First-principles data

aqueous conversion of [Fe(C4H4O5)(H2O)4]⁺ (octahedral, sextet, ligand bound by 1 alcohol O and 1 carboxyl O, protonated at carboxyl O) to [Fe(C4H5O5)(OH)(H2O)3]⁺ (octahedral, sextet, ligand bound by 1 alcohol OH and 1 carboxyl O, protonated at carboxyl O and coordinated alcohol O), balanced by liquid water; ligand, in any protonation state: L-malate
functional: ωB97M-V/SMD//B3LYP-D4 with 12 explicit outer waters and a learned potential's vibrations
remark: not checked against measurements; unsure by about 10 kJ/mol
standard Gibbs free energy change at 25 °C: 25.0 kJ/mol

aqueous conversion of [ZrCl(OH)2(H2O)3]⁺ (distorted octahedral, singlet) to [ZrCl(OH)2(H2O)4]⁺ (capped octahedral, singlet), mass-balanced with liquid-phase water
functional: r2SCAN-D4/SMD//B3LYP-D4 with no outer waters
remark: not checked against measurements
standard Gibbs free energy change at 25 °C: 19.5 kJ/mol